First-principles data

When MgMoZr2 (P4/mmm) is calculated with GGA-PBEsol (remark: without LO-TO splitting), the top zone-centre optical mode is 255 cm⁻¹.

When La2Nb3Rh4Ta (C222) is calculated with PET-OMat-S (machine-learned potential), the G_VRH is 40.39 GPa, the Young's modulus E in the Hill approximation is 108.7 GPa, the Voigt-Reuss-Hill Poisson ratio ν_VRH is 0.346, the polycrystalline P-wave velocity is 4.385 km s⁻¹, the transverse wave speed c_T in a polycrystalline solid is 2.130 km s⁻¹ and the θ_D^el is 256.5 K.

When AgPdSn2 (P4/mmm) is calculated with DFT-LDA (remark: doubtful: it relaxed to a cell whose proportions differ from the given one's by over 8%), the density of electronic states g(E) within roughly 0.2 eV on either side of the Fermi level is 0.366 states/eV per atom and the ⟨v_F⟩ is 9.241 10⁵ m/s.

We ran r²SCAN on CsBeBrCl2 (Cc) (-2.4% uniaxial strain along [100]) and found that its lattice constant a is 7.246 angstrom, its b-axis length is 14.12 angstrom, its c lattice constant is 6.037 angstrom, its mass density is 3.148 g/cm3, its average distance from each atom to its closest neighbor is 2.341 angstrom and its distance from cesium to the closest atom in its first coordination shell is 3.542 angstrom.